{"compound": "Re_Hf-doped HfS₂ (P-3m1) at 2.08% site fraction, 3.1×10²⁰ Re/cm³", "system": "layered bulk, neutral dopants in a periodic supercell, undoped r2SCAN+rVV10 lattice parameters, without SOC", "method": "TASK on r2SCAN+rVV10 geometries", "remark": "not checked against measurements", "doping-induced shift ΔE of the lowest sublevel of the split CB edge for minority-spin electrons [eV]": -0.113, "spectral weight w of the lowest-lying sublevel of the minority-spin conduction-band edge [%]": 52, "shift due to doping of the second-lowest minority-spin level arising from the splitting of the conduction band minimum (CBM) [eV]": 0.056, "share of the conduction-band-edge spectral weight in its second-lowest split component (minority spin) [%]": 42}
{"compound": "GaSb (F-43m) with Cd on 3.12% of the Ga sites (5.5×10²⁰ cm⁻³)", "system": "periodic array of neutral dopants, at the undoped r2SCAN+rVV10 lattice, no spin-orbit coupling", "method": "LAK on r2SCAN geometries", "remark": "not checked against measurements", "shift of the lowest split CBM level upon doping [eV]": 0.031, "spectral weight (split conduction band edge, lowest level) [%]": 84, "ΔE of the second-lowest split CBM level (doped minus undoped) [eV]": 0.286, "spectral weight of the second-lowest level of the split conduction band edge [%]": 9}
{"compound": "bulk SiGe (F-43m) in which S substitutes for 6.25% of the Si (N_S = 1.5×10²¹ cm⁻³)", "system": "periodically doped ordered alloy, neutral dopants in the -43m-symmetric configuration, cell held at the pristine r2SCAN size and shape, no spin-orbit interaction", "method": "r2SCAN", "remark": "not checked against measurements; another form is close in energy, and other methods may prefer it; its carriers are neither clearly free nor bound; the conduction band edge is ill-defined", "shift of the lowest split CBM level upon doping [eV]": -0.335, "spectral weight (split conduction band edge, lowest level) [%]": 56, "ΔE of the second-lowest split CBM level (doped minus undoped) [eV]": 0.194, "spectral weight of the second-lowest level of the split conduction band edge [%]": 37}
{"compound": "bulk ZnTe (F-43m) in which Cl substitutes for 6.25% of the Te (N_Cl = 1.1×10²¹ cm⁻³)", "system": "neutral dopants in a periodic supercell, lattice constants fixed at the undoped r2SCAN+rVV10 values, without SOC", "method": "LAK on r2SCAN geometries", "remark": "not checked against measurements", "shift of the lowest split CBM level upon doping [eV]": -0.440, "spectral weight (split conduction band edge, lowest level) [%]": 79, "ΔE of the second-lowest split CBM level (doped minus undoped) [eV]": 0.486, "spectral weight of the second-lowest level of the split conduction band edge [%]": 14}
{"compound": "InSb (F-43m) with Ge on 6.25% of the In sites (9.0×10²⁰ cm⁻³)", "system": "periodic array of neutral dopants, at the undoped r2SCAN+rVV10 lattice, no spin-orbit coupling", "method": "LAK on r2SCAN geometries", "remark": "not checked against measurements; its carriers are neither clearly free nor bound; the conduction band edge is ill-defined", "shift ΔE of the lowest CBM-derived majority-spin level upon doping [eV]": -0.359, "majority-spin spectral weight of the lowest CBM sublevel [%]": 83, "doping-induced conduction band edge shift ΔE_c for the second split level from the bottom (majority spin) [eV]": 0.883, "percentage spectral weight of the second-lowest split CBM level, majority-spin channel [%]": 14}
{"compound": "O-doped 4H-SiC (P6₃mc, 3.0×10²¹ cm⁻³, 6.25% of Si sites substituted)", "system": "neutral dopant in a periodic supercell, quasi-cubic site with 4 C neighbors, undoped r2SCAN lattice parameters, C_s site symmetry, without SOC", "method": "TASK on r2SCAN geometries", "remark": "not checked against measurements; the structure may be peculiar to so small a cell; another form is close in energy, and other methods may prefer it; the conduction band edge is ill-defined", "shift of the lowest split CBM level upon doping [eV]": 0.029, "spectral weight (split conduction band edge, lowest level) [%]": 24, "ΔE of the second-lowest split CBM level (doped minus undoped) [eV]": 0.281, "spectral weight of the second-lowest level of the split conduction band edge [%]": 27, "energy shift upon doping of the third-lowest level of the split conduction band minimum [eV]": 0.378, "w_3 of the split conduction band minimum [%]": 10}
{"compound": "GaAlAs2 (P-4m2) with Be on 6.25% of the Ga sites (6.8×10²⁰ cm⁻³)", "system": "ordered alloy, periodic array of neutral dopants, at the undoped r2SCAN lattice, no spin-orbit coupling", "method": "HSE06 on r2SCAN geometries", "remark": "not checked against measurements", "shift of the lowest split CBM level upon doping [eV]": 0.047, "spectral weight (split conduction band edge, lowest level) [%]": 73, "ΔE of the second-lowest split CBM level (doped minus undoped) [eV]": 0.192, "spectral weight of the second-lowest level of the split conduction band edge [%]": 23}
{"compound": "Ti-substituted 4H-SiC (P63mc, dopant concentration 7.6×10²⁰ cm⁻³, 1.56% of C positions)", "system": "neutral dopant in a periodic supercell, quasi-cubic site with 4 Si neighbors, undoped r2SCAN lattice parameters, C_s site symmetry, without SOC", "method": "TASK on r2SCAN geometries", "remark": "not checked against measurements", "shift of the lowest split CBM level upon doping [eV]": -0.049, "spectral weight (split conduction band edge, lowest level) [%]": 52, "ΔE of the second-lowest split CBM level (doped minus undoped) [eV]": 0.081, "spectral weight of the second-lowest level of the split conduction band edge [%]": 8, "energy shift upon doping of the third-lowest level of the split conduction band minimum [eV]": 0.377, "w_3 of the split conduction band minimum [%]": 19}
{"compound": "bulk InP (F-43m) in which N substitutes for 6.25% of the P (N_N = 1.2×10²¹ cm⁻³)", "system": "neutral dopants in a periodic supercell, lattice constants fixed at the undoped r2SCAN+rVV10 values, without SOC", "method": "HSE06 on r2SCAN geometries", "remark": "not checked against measurements", "shift of the lowest split CBM level upon doping [eV]": -0.579, "spectral weight (split conduction band edge, lowest level) [%]": 80, "ΔE of the second-lowest split CBM level (doped minus undoped) [eV]": 1.084, "spectral weight of the second-lowest level of the split conduction band edge [%]": 10, "energy shift upon doping of the third-lowest level of the split conduction band minimum [eV]": 1.749, "w_3 of the split conduction band minimum [%]": 7}
{"compound": "cubic BN (F-43m) doped with O on 1.56% of the N sites (1.3×10²¹ cm⁻³)", "system": "periodic neutral impurities, r2SCAN lattice of the undoped host, spin-orbit coupling neglected", "method": "r2SCAN", "remark": "not checked against measurements", "shift of the lowest split CBM level upon doping [eV]": -0.407, "spectral weight (split conduction band edge, lowest level) [%]": 30, "ΔE of the second-lowest split CBM level (doped minus undoped) [eV]": 0.044, "spectral weight of the second-lowest level of the split conduction band edge [%]": 67}
{"compound": "orthorhombic Pmc2₁ MgZnO₂ with Sn at 2.6×10²¹ cm⁻³ on 12.5% of Zn sites", "system": "ordered-alloy model without spin-orbit coupling, periodic arrangement of neutral dopant atoms, undoped bulk r2SCAN cell dimensions", "method": "HSE06 on r2SCAN geometries", "remark": "not checked against measurements; the host is distorted throughout the cell; the conduction band edge is ill-defined", "shift of the lowest split CBM level upon doping [eV]": -2.397, "spectral weight (split conduction band edge, lowest level) [%]": 41, "ΔE of the second-lowest split CBM level (doped minus undoped) [eV]": 1.052, "spectral weight of the second-lowest level of the split conduction band edge [%]": 53}
{"compound": "iodine-doped 2H-MoSe₂ (P63/mmc) at a doping level of 6.7×10²⁰ atoms/cm³ (2.08% Se-site substitution)", "system": "layered bulk, neutral dopants in a periodic supercell, undoped r2SCAN+rVV10 lattice parameters, without SOC", "method": "TASK on r2SCAN+rVV10 geometries", "remark": "not checked against measurements; its carriers are neither clearly free nor bound; the conduction band edge is ill-defined", "shift ΔE of the lowest CBM-derived majority-spin level upon doping [eV]": -0.259, "majority-spin spectral weight of the lowest CBM sublevel [%]": 26, "doping-induced conduction band edge shift ΔE_c for the second split level from the bottom (majority spin) [eV]": -0.041, "percentage spectral weight of the second-lowest split CBM level, majority-spin channel [%]": 54, "third-lowest conduction band edge sublevel shift on doping (majority spin) [eV]": 0.042, "spectral weight of the third-lowest CBM-derived level (majority spin) [%]": 14}
{"compound": "crystalline InGaZnO₄ (R3m) containing 7.7×10²⁰ cm⁻³ of substitutional Pb on 6.25% of the Zn positions", "system": "ordered uncharged dopants of point symmetry m, crystal with separate gallium and zinc layers, r2SCAN-optimized lattice of the undoped material, spin-orbit effects ignored", "method": "TASK on r2SCAN geometries", "remark": "not checked against measurements; the conduction band edge is ill-defined", "shift of the lowest split CBM level upon doping [eV]": -1.502, "spectral weight (split conduction band edge, lowest level) [%]": 19, "ΔE of the second-lowest split CBM level (doped minus undoped) [eV]": 0.240, "spectral weight of the second-lowest level of the split conduction band edge [%]": 80}
{"compound": "Zn₂SnO₄ (P₄₁₂₂) with W replacing 12.5% of the Zn atoms, i.e. 3.1×10²¹ W atoms per cm³", "system": "periodically repeated neutral dopants, site with 6 O neighbors and point symmetry 2, r2SCAN lattice constants of the pristine host, no SOC", "method": "r2SCAN", "remark": "not checked against measurements", "shift ΔE of the lowest CBM-derived majority-spin level upon doping [eV]": -0.193, "majority-spin spectral weight of the lowest CBM sublevel [%]": 84, "doping-induced conduction band edge shift ΔE_c for the second split level from the bottom (majority spin) [eV]": 0.165, "percentage spectral weight of the second-lowest split CBM level, majority-spin channel [%]": 14}
{"compound": "silicon-doped diamond (Fd-3m, 0.781% of C sites substituted, 1.4×10²¹ cm⁻³)", "system": "periodic neutral impurities, r2SCAN lattice of the undoped host, spin-orbit coupling neglected", "method": "r2SCAN", "remark": "not checked against measurements", "shift of the lowest split CBM level upon doping [eV]": -0.050, "spectral weight (split conduction band edge, lowest level) [%]": 56, "ΔE of the second-lowest split CBM level (doped minus undoped) [eV]": 0.014, "spectral weight of the second-lowest level of the split conduction band edge [%]": 43}
{"compound": "SiC (polytype 3C, space group F-43m, dopant S, Si-site dopant occupancy 3.12%, concentration 1.5×10²¹ cm⁻³)", "system": "periodically repeated neutral impurity with 3m point symmetry, at the pure host's r2SCAN lattice constants, SOC not included", "method": "r2SCAN", "remark": "not checked against measurements; the conduction band edge is ill-defined", "shift of the lowest split CBM level upon doping [eV]": -0.832, "spectral weight (split conduction band edge, lowest level) [%]": 12, "ΔE of the second-lowest split CBM level (doped minus undoped) [eV]": 0.040, "spectral weight of the second-lowest level of the split conduction band edge [%]": 66, "energy shift upon doping of the third-lowest level of the split conduction band minimum [eV]": 0.471, "w_3 of the split conduction band minimum [%]": 9}
{"compound": "ZnO:Bi (P63mc, [Bi] = 2.6×10²¹ cm⁻³, 6.25% of Zn sites)", "system": "periodic neutral impurities, r2SCAN lattice of the undoped host, spin-orbit coupling neglected", "method": "HSE06 on r2SCAN geometries", "remark": "not checked against measurements", "shift of the lowest split CBM level upon doping [eV]": -2.806, "spectral weight (split conduction band edge, lowest level) [%]": 15, "ΔE of the second-lowest split CBM level (doped minus undoped) [eV]": -2.650, "spectral weight of the second-lowest level of the split conduction band edge [%]": 15, "energy shift upon doping of the third-lowest level of the split conduction band minimum [eV]": 0.451, "w_3 of the split conduction band minimum [%]": 63}
{"compound": "bulk AlP (F-43m) in which S substitutes for 6.25% of the P (N_S = 1.5×10²¹ cm⁻³)", "system": "periodic neutral impurities, r2SCAN lattice of the undoped host, spin-orbit coupling neglected", "method": "LAK on r2SCAN geometries", "remark": "not checked against measurements", "shift of the lowest split CBM level upon doping [eV]": -0.195, "spectral weight (split conduction band edge, lowest level) [%]": 32, "ΔE of the second-lowest split CBM level (doped minus undoped) [eV]": 0.003, "spectral weight of the second-lowest level of the split conduction band edge [%]": 67}
{"compound": "SiC (polytype 3C, space group F-43m, dopant Mg, C-site dopant occupancy 3.12%, concentration 1.5×10²¹ cm⁻³)", "system": "periodically repeated neutral impurity with 3m point symmetry, at the pure host's r2SCAN lattice constants, SOC not included", "method": "TASK on r2SCAN geometries", "remark": "not checked against measurements; another form is close in energy, and other methods may prefer it", "shift of the lowest split CBM level upon doping [eV]": -0.434, "spectral weight (split conduction band edge, lowest level) [%]": 17, "ΔE of the second-lowest split CBM level (doped minus undoped) [eV]": -0.013, "spectral weight of the second-lowest level of the split conduction band edge [%]": 48, "energy shift upon doping of the third-lowest level of the split conduction band minimum [eV]": 0.061, "w_3 of the split conduction band minimum [%]": 31}
{"compound": "HfS₂, P-3m1 phase, with 4.17% of Hf replaced by V (6.2 × 10^20 cm^-3)", "system": "layered bulk, neutral dopants in a periodic supercell, undoped r2SCAN+rVV10 lattice parameters, without SOC", "method": "r2SCAN on r2SCAN+rVV10 geometries", "remark": "not checked against measurements", "shift ΔE of the lowest CBM-derived majority-spin level upon doping [eV]": 0.054, "majority-spin spectral weight of the lowest CBM sublevel [%]": 72, "doping-induced conduction band edge shift ΔE_c for the second split level from the bottom (majority spin) [eV]": 0.230, "percentage spectral weight of the second-lowest split CBM level, majority-spin channel [%]": 9}